Simulation summary

[HSE06 with spin-orbit coupling] B1 PbSe: Eg,dir − Eg (HSE06+SOC) = 0.00 eV, spin–orbit lowering of the HSE06 gap Eg = 0.57 eV